Calculated properties

Within rev-vdW-DF2//r2SCAN+rVV10, the reaction Al* + 3 F* + 2 HCOOH(g) → Al vacancy + AlF(HCOO)2(g) + 2 HF(g) at a top Al atom (originally bonded to 3 F and 3 O) on fluorinated α-Al2O3(0001), with 10.2 F per nm² (in a rebuilt form of the surface, 1.37 nm² cell) (remark: r2SCAN+rVV10 missed its lab check on which materials etch; the starting site has a lower form; the surface has many rebuilt forms, and lower ones may exist) is found to have an overall reaction energy, normalised to the number of atoms removed of 3.94 eV.
The etch reaction HfF4(s) + 4 Hhfac(g) → Hf(hfac)4(g) + 4 HF(g) of periodic bulk crystal of HfF₄ in C2/c was studied in r2SCAN+rVV10, where its overall reaction energy, normalised to the number of atoms removed equals 2.00 eV.
Within r2SCAN+rVV10, the reaction Al* + 3 F* + CH3CN(g) → Al vacancy + AlF3(CH3CN)(g) at a top Al atom (originally bonded to 5 F) on 5-coordinate surface site on α-AlF₃(01-12) (1.92 nm² cell) (remark: not checked against measurements) is found to have an overall reaction energy, normalised to the number of atoms removed of 4.20 eV.
The reaction Hf* + 4 F* + 3 Sn(acac)2(g) → Hf vacancy + HfF(acac)3(g) + 3 SnF(acac)(g) at a top Hf atom (originally bonded to 5 F and 1 O) on amorphous-phase HfO₂, θ(F) = 6.7 nm⁻² (1.19 nm² cell) was studied in r2SCAN+rVV10 (remark: this method missed its lab check on which materials etch; one patch of a glass that a learned potential made; the surface is metastable, as it has a lower form), where its overall reaction energy, normalised to the number of atoms removed equals 3.32 eV.
The etch reaction ZrF4(s) + 2 Hdmae(g) → ZrF2(dmae)2(g) + 2 HF(g) (dmae = 2-dimethylaminoethoxide) of bulk ZrF4 in C2/c was studied in r2SCAN+rVV10, where its overall reaction energy, normalised to the number of atoms removed equals 2.30 eV.